GGA-PBEsol run on trigonal ordered Sn0.25Ge0.75 (space group P3m1, trigonal), (0001)-plane biaxial strain: -0.8% finished: average DOS within approximately ±0.2 eV of the Fermi level = 0.090 states/eV per atom, total energy per atom referenced to zero strain = 1.579 meV per atom, mean in-plane normal stress in the tension-positive convention = -1.146 GPa
GGA-PBE run on Fe3Ni4Hg (space group Pmmm), -0.8% biaxial strain in the (001) plane finished: average DOS within approximately ±0.2 eV of the Fermi level = 0.819 states/eV per atom, spin polarisation in the vicinity of the Fermi level = -56.60 %, largest atomic spin magnetic moment = 2.803 μ_B, total energy per atom referenced to zero strain = 0.998 meV per atom, mean in-plane normal stress in the tension-positive convention = -1.397 GPa
DFT-LDA run on Ta5NbN3 (space group Cm), -1% biaxial strain in the (001) plane finished: average DOS within approximately ±0.2 eV of the Fermi level = 0.347 states/eV per atom, total energy per atom referenced to zero strain = 4.195 meV per atom, mean in-plane normal stress in the tension-positive convention = -5.447 GPa
GGA-PBEsol run on trigonal Ga3N2As (space group P3m1, trigonal) finished: average DOS within approximately ±0.2 eV of the Fermi level = 0.138 states/eV per atom
DFT-LDA run on orthorhombic ordered Ta0.5Nb0.5P (space group Pmm2, orthorhombic), (001)-plane biaxial strain: -2% (remark: doubtful) finished: average DOS within approximately ±0.2 eV of the Fermi level = 0.120 states/eV per atom
GGA-PBE run on CuZr (space group Cmcm), +2% uniaxial strain along [001] finished: average DOS within approximately ±0.2 eV of the Fermi level = 0.968 states/eV per atom, average Fermi velocity = 2.332 10⁵ m/s
rev-vdW-DF2 run on rhombohedral CrBC (space group R-3m, rhombohedral) finished: average DOS within approximately ±0.2 eV of the Fermi level = 0.688 states/eV per atom
SCAN run on TaWC2 (space group P-6m2) finished: average DOS within approximately ±0.2 eV of the Fermi level = 0.371 states/eV per atom, average Fermi velocity = 6.763 10⁵ m/s
GGA-PBE run on tetragonal MnCuCd2 (space group P4/mmm, tetragonal), (001)-plane biaxial strain: -2.4% finished: average DOS within approximately ±0.2 eV of the Fermi level = 0.644 states/eV per atom, spin polarisation in the vicinity of the Fermi level = -49.99 %, largest atomic spin magnetic moment = 3.697 μ_B, mean in-plane normal stress in the tension-positive convention = -0.411 GPa
GGA-PBE run on hexagonal ScVInC (space group P-6m2, hexagonal) finished: average DOS within approximately ±0.2 eV of the Fermi level = 0.491 states/eV per atom
r²SCAN run on PdCoNi6 (space group R-3m) finished: average DOS within approximately ±0.2 eV of the Fermi level = 0.970 states/eV per atom, spin polarisation in the vicinity of the Fermi level = -71.35 %, largest atomic spin magnetic moment = 2.087 μ_B
GGA-PBEsol run on CoAg2Al (space group P3m1), at 10 GPa finished: average DOS within approximately ±0.2 eV of the Fermi level = 0.618 states/eV per atom, average Fermi velocity = 4.053 10⁵ m/s, spin polarisation in the vicinity of the Fermi level = -20.36 %, largest atomic spin magnetic moment = 0.776 μ_B
revTPSS run on rhombohedral TiVCN (space group R3m, rhombohedral) finished: average DOS within approximately ±0.2 eV of the Fermi level = 0.413 states/eV per atom, average Fermi velocity = 4.351 10⁵ m/s
GGA-PBE run on Ni2In-type Cu2In, fixed Ni2In cell finished: average DOS within approximately ±0.2 eV of the Fermi level = 0.178 states/eV per atom
GGA-PBEsol run on tetragonal RuRhAl (space group I4mm, tetragonal), fixed RuCuAl cell finished: average DOS within approximately ±0.2 eV of the Fermi level = 1.431 states/eV per atom, average Fermi velocity = 2.150 10⁵ m/s
GGA-PBE run on tetragonal PtCu (space group I41/amd, tetragonal) finished: average DOS within approximately ±0.2 eV of the Fermi level = 0.802 states/eV per atom, average Fermi velocity = 2.832 10⁵ m/s, intraband plasma frequency ωp (isotropic average) = 4.273 eV, in-plane Drude plasma frequency = 4.200 eV, Drude ħω_p (c-axis component) = 4.416 eV, ρ × λ (directional average) = 13.02 10⁻¹⁶ Ω m²
rSCAN run on hexagonal WMo2N3 (space group P-6m2, hexagonal) finished: average DOS within approximately ±0.2 eV of the Fermi level = 0.532 states/eV per atom
PW91 run on orthorhombic RbLaCuO3 (space group Imm2, orthorhombic), under an applied pressure of 2 GPa finished: average DOS within approximately ±0.2 eV of the Fermi level = 0.165 states/eV per atom
GGA-PBEsol run on Fe2PtNi (space group Cmmm), +1.5% biaxial strain in the (010) plane finished: average DOS within approximately ±0.2 eV of the Fermi level = 0.650 states/eV per atom, average Fermi velocity = 4.069 10⁵ m/s, spin polarisation in the vicinity of the Fermi level = -45.15 %, largest atomic spin magnetic moment = 2.700 μ_B, mean in-plane normal stress in the tension-positive convention = 4.729 GPa
WC run on CrB-type HfAl (space group Cmcm), at 15 GPa finished: average DOS within approximately ±0.2 eV of the Fermi level = 0.534 states/eV per atom, average Fermi velocity = 4.805 10⁵ m/s
BLYP run on hexagonal tungsten phosphide (space group P-6m2, hexagonal) finished: average DOS within approximately ±0.2 eV of the Fermi level = 0.442 states/eV per atom, average Fermi velocity = 6.004 10⁵ m/s
GGA-PBEsol run on SnSTe, sheet finished: average DOS within approximately ±0.2 eV of the Fermi level = 0.423 states/eV per atom
WC run on orthorhombic HfPtSi2 (space group Pmn21, orthorhombic) finished: average DOS within approximately ±0.2 eV of the Fermi level = 0.289 states/eV per atom
PW91 run on L12 ZrRh3 finished: average DOS within approximately ±0.2 eV of the Fermi level = 0.917 states/eV per atom, average Fermi velocity = 4.255 10⁵ m/s
rSCAN run on body-centered cubic titanium finished: average DOS within approximately ±0.2 eV of the Fermi level = 2.223 states/eV per atom, average Fermi velocity = 3.025 10⁵ m/s
DFT-LDA run on tetragonal YPbPO (space group P4/mmm, tetragonal) finished: average DOS within approximately ±0.2 eV of the Fermi level = 0.202 states/eV per atom, average Fermi velocity = 5.556 10⁵ m/s
PBEsol+D3 run on LiInOTe (space group Pmm2), +1.6% biaxial strain in the (001) plane finished: average DOS within approximately ±0.2 eV of the Fermi level = 0.225 states/eV per atom, average Fermi velocity = 4.265 10⁵ m/s
vdW-DF run on hexagonal Pd3AgCuIn (space group P-6m2, hexagonal), under an applied pressure of 2.5 GPa finished: average DOS within approximately ±0.2 eV of the Fermi level = 0.371 states/eV per atom
GGA-PBEsol run on ZrSi3C2Ge2 (space group P3m1) finished: average DOS within approximately ±0.2 eV of the Fermi level = 0.337 states/eV per atom
DFT-LDA run on TiTaO4 (space group Cmmm), at 15 GPa finished: average DOS within approximately ±0.2 eV of the Fermi level = 0.554 states/eV per atom
GGA-PBEsol run on tetragonal Co2Rh (space group I4/mcm, tetragonal), fixed Co2Cu cell finished: average DOS within approximately ±0.2 eV of the Fermi level = 1.174 states/eV per atom, spin polarisation in the vicinity of the Fermi level = -20.54 %, largest atomic spin magnetic moment = 1.595 μ_B
GGA-PBEsol run on cubic LaZn (space group Pm-3m, cubic), fixed YZn cell finished: average DOS within approximately ±0.2 eV of the Fermi level = 0.886 states/eV per atom, average Fermi velocity = 5.221 10⁵ m/s